DFT-r2SCAN run on SbScSe (P4/nmm), uniaxially strained by +4.5% along [001], zero transverse strain finished: mean distance to the nearest neighbour = 2.812 Å, shortest distance from Sb to its first shell of neighbours = 2.988 Å, longest distance from Sb to its first shell of neighbours = 3.179 Å
DFT-HSE06 run on Ga2Se2Te (I41md), (110) biaxial strain, ε∥ = -4.5%, ε⊥ = 0 finished: mean distance to the nearest neighbour = 2.427 Å, shortest distance from Se to its first shell of neighbours = 2.395 Å, longest distance from Se to its first shell of neighbours = 2.454 Å
DFT-r2SCAN run on C49 hafnium disilicide (Cmcm), (010) biaxial strain, ε∥ = +1.5%, ε⊥ = 0 finished: mean distance to the nearest neighbour = 2.587 Å, shortest distance from Hf to its first shell of neighbours = 2.729 Å, longest distance from Hf to its first shell of neighbours = 2.968 Å
DFT-r2SCAN run on HgS3TeZn3 (R3m), uniaxially strained by +1.6% along [1-100], zero transverse strain finished: mean distance to the nearest neighbour = 2.419 Å, shortest distance from Hg to its first shell of neighbours = 2.508 Å, longest distance from Hg to its first shell of neighbours = 2.772 Å
DFT-r2SCAN run on FrBa2F5 (I4/mmm), on the lattice of FrPb2F5 finished: mean distance to the nearest neighbour = 2.544 Å, mean distance from the Ba site to its 5 nearest neighbours = 2.464 Å
DFT-r2SCAN run on CoO2Pd delafossite, shear strain of +3.6% between the [11-20] and [0001] directions finished: mean distance to the nearest neighbour = 1.916 Å, shortest distance from Co to its first shell of neighbours = 1.888 Å, longest distance from Co to its first shell of neighbours = 1.898 Å
r2SCAN+rVV10 run on Mo2SSe2Te (P3m1), on the lattice of Hf2SSe2Te finished: mean distance to the nearest neighbour = 2.591 Å, mean distance from the Mo site to its first shell of neighbours = 2.551 Å
DFT-r2SCAN run on Cu3S4Sb (P-43m), uniaxially strained by +2.4% along [111], zero transverse strain finished: mean distance to the nearest neighbour = 2.322 Å, shortest distance from Cu to its first shell of neighbours = 2.297 Å, longest distance from Cu to its first shell of neighbours = 2.311 Å
DFT-HSE06 run on Au2CsK2P2Rb (Pm), (001) biaxial strain, ε∥ = +2%, ε⊥ = 0 finished: mean distance to the nearest neighbour = 2.936 Å, shortest distance from Rb to its first shell of neighbours = 3.499 Å, longest distance from Rb to its first shell of neighbours = 4.143 Å
DFT-PBEsol run on AgAuTi (I4mm), at the lattice parameters of TiPtAu finished: mean distance to the nearest neighbour = 2.743 Å, mean distance from the Ag site to its 14 nearest neighbours = 2.936 Å
DFT-r2SCAN run on Si2TaTi (Amm2), at the lattice parameters of ZrTiSi2 finished: mean distance to the nearest neighbour = 2.545 Å, mean distance from the Ta site to its 7 nearest neighbours = 2.715 Å
DFT-r2SCAN run on Al3Lu2Pt (R-3m), at the lattice parameters of La2PtAl3 finished: mean distance to the nearest neighbour = 2.963 Å, mean distance from the Lu site to its 16 nearest neighbours = 3.344 Å
r2SCAN+D3(BJ) run on 1T-titanium(IV) telluride, uniaxially strained by +1.5% along [1-100], zero transverse strain finished: mean distance to the nearest neighbour = 2.764 Å, shortest distance from Te to its first shell of neighbours = 2.764 Å, longest distance from Te to its first shell of neighbours = 2.775 Å
DFT-r2SCAN run on Ga2SSe2 (Cc) (remark: doubtful: two programs disagree under PBEsol) finished: mean distance to the nearest neighbour = 2.305 Å
DFT-HSE06 run on AgCuF6 (P312), +2.4% shear strain between [11-20] and [1-100] (remark: doubtful: two programs disagree under PBEsol) finished: mean distance to the nearest neighbour = 1.906 Å, shortest distance from F to its first shell of neighbours = 1.883 Å, longest distance from F to its first shell of neighbours = 2.065 Å
r2SCAN+rVV10 run on Br4OTlW (C2/m), (100) biaxial strain, ε∥ = +1.6%, ε⊥ = 0 finished: mean distance to the nearest neighbour = 2.464 Å, shortest distance from Tl to its first shell of neighbours = 3.339 Å, longest distance from Tl to its first shell of neighbours = 3.422 Å
DFT-r2SCAN run on CHfNbSn (P-6m2), at the lattice parameters of VNbCSn finished: mean distance to the nearest neighbour = 2.344 Å, mean distance from the Hf site to its 3 nearest neighbours = 2.188 Å
DFT-r2SCAN run on CdNa2Se4Sn (I-4), at the lattice parameters of Na2CdSnS4 finished: mean distance to the nearest neighbour = 2.554 Å, mean distance from the Se site to its 4 nearest neighbours = 2.620 Å
DFT-r2SCAN run on Ba2SrSb2 (P-3m1), on the lattice of Ba2SrBi2 finished: mean distance to the nearest neighbour = 3.526 Å, mean distance from the Sb site to its 8 nearest neighbours = 3.643 Å
DFT-r2SCAN run on Ca2F2Te (I4/mmm), at the lattice parameters of Sr2TeF2 finished: mean distance to the nearest neighbour = 2.670 Å, mean distance from the Ca site to its 4 nearest neighbours = 2.444 Å
DFT-r2SCAN run on GaGeKS4 (I-4), at the lattice parameters of KGaSnS4 finished: mean distance to the nearest neighbour = 2.395 Å, mean distance from the Ge site to its 4 nearest neighbours = 2.248 Å
DFT-r2SCAN run on MgNZr3 (Pm-3m), at the lattice parameters of MgTi3N finished: mean distance to the nearest neighbour = 2.262 Å, mean distance from the Zr site to its 2 nearest neighbours = 2.089 Å
DFT-HSE06 run on AgCdLaSb2 (P3m1), shear strain of +4.5% between the [11-20] and [1-100] directions finished: mean distance to the nearest neighbour = 2.917 Å, shortest distance from La to its first shell of neighbours = 3.200 Å, longest distance from La to its first shell of neighbours = 4.071 Å
DFT-r2SCAN run on Cd3HgS2Te2 (P3m1), at the lattice parameters of HgZn3S2Te2 finished: mean distance to the nearest neighbour = 2.491 Å, mean distance from the Cd site to its 4 nearest neighbours = 2.543 Å